| Formula | Case | Functional | Remark | Result |
|---|---|---|---|---|
| amorphous indium zinc oxide with an atomic In:Zn ratio of 1:2 | Zn atom (bonded to 4 O at 1.94 to 2.02 Å), quenched, defect-free, sample ID 4 | r2SCAN | such values missed their lab check; a learned potential made the glass | C_Q(⁶⁷Zn) 14.7 MHz; electric field gradient asymmetry parameter 0.54 |
| amorphous gallium zinc oxide with an atomic Ga:Zn ratio of 1:5 | Zn atom (bonded to 4 O; 3.34 Å from the defect) at an O vacancy (charge 0; the missing O was bonded to 1 Ga and 3 Zn; nearest metals Ga at 1.5 Å, Zn at 1.6 Å, Zn at 2.7 Å, Zn at 2.8 Å and Zn at 3.1 Å) | r2SCAN | such values missed their lab check; a learned potential made the glass | C_Q(⁶⁷Zn) -17.2 MHz; electric field gradient asymmetry parameter 0.72 |
| amorphous indium zinc oxide with an atomic In:Zn ratio of 1:5 | Zn atom (bonded to 4 O; 3.96 Å from the defect) at an O vacancy (charge +2; the missing O was bonded to 1 In and 3 Zn; nearest metals Zn at 2.0 Å, Zn at 2.2 Å, Zn at 2.5 Å, In at 2.6 Å and In at 3.3 Å) | HSE06 on r2SCAN geometries | such values missed their lab check; a learned potential made the glass | C_Q(⁶⁷Zn) -24.1 MHz |
| amorphous mixed oxide of indium, gallium and zinc in the atomic proportions 2:1:3 | Zn atom (bonded to 4 O; to 5 O without the defect; 2.74 Å from the defect) at interstitial H (charge -1; as a hydroxyl; nearest metals Ga at 2.3 Å, In at 2.7 Å, Zn at 2.7 Å, In at 2.9 Å and In at 3.0 Å) | HSE06 on r2SCAN geometries | such values missed their lab check; a learned potential made the glass; the structure isn't a minimum in HSE06; it may ionize in a larger cell; metals trap two of the electrons, and in HSE06 such forms are almost never as stable as charge +1 | C_Q(⁶⁷Zn) -8.4 MHz |